* GaRh$_2$As (space group Pmn2$_1$), (100) facet: DFT-r2SCAN workfunction 4.72 eV
* KLiLa5MoTc4O18 (space group Pc), (210) surface: DFT-r2SCAN specific surface energy 1.27 J m-2
* Cu$_{12}$GeV$_4$S$_{16}$ (space group R3m): DFT-r2SCAN (remark: the magnetic order is undecided) largest atomic magnetic moment 0.60 μB, saturation magnetisation μ_0M_s 0.04 T, energy change from FM to the most stable non-FM ordering 1 meV per magnetic atom
* Mo$_4$CoS$_8$ (space group P3m1): DFT-PBEsol (remark: the magnetic order is undecided) largest atomic magnetic moment 0.39 μB, saturation magnetisation μ_0M_s 0.03 T, magnitude of the spin polarisation P at the Fermi energy 50 %, energy change from FM to the most stable non-FM ordering 0.0 meV per magnetic atom
* AlPtLa (space group P$\bar{6}$m2): DFT-r2SCAN K$_0$ 89 GPa
* Al5N4 (space group Cmc21): DFT-r2SCAN magnetization M 0.00 Bohr magnetons per atom
* Ti$_2$Si$_5$ (space group Pmma): DFT-r2SCAN density 3.72 g/cm^3, decomposition energy (negative if stable) 62 meV atom⁻¹, atomisation energy per atom 5.08 eV per atom, density of states at the Fermi energy 0.26 per eV per atom
* Ni$_5$Co (space group P$\bar{6}$2m), double counting: fixed, bands: r2scan, kelvin: 600: r2SCAN+DMFT at 600 K with a fixed double counting, paramagnetic PM-state E$_{gap}$ (DMFT) 0.0 eV, DMFT long-time local moment along one axis in the paramagnetic state, maximum over sites 1.13 μB, maximum instantaneous local moment along a single axis (DMFT) 1.69 μB
* Tl$_2$Pd$_9$CoAs$_2$ (space group Cmm2), double counting: fixed, bands: r2scan, kelvin: 600: r2SCAN+DMFT at 600 K with a fixed double counting, paramagnetic PM-state E$_{gap}$ (DMFT) 0.0 eV, DMFT long-time local moment along one axis in the paramagnetic state, maximum over sites 0.90 μB, maximum instantaneous local moment along a single axis (DMFT) 1.59 μB
* V$_9$Nb$_2$SiB$_6$ (space group P4/mcc), (001) facet: DFT-r2SCAN specific surface energy 3.01 J m-2
* NiCdO$_2$ (space group Fd$\bar{3}$m): r2SCAN+U magnetization M 0.00 Bohr magnetons per atom
* IrNi$_{11}$ (space group P4/mmm): DFT-r2SCAN ΔH$_f$ 0.03 eV per atom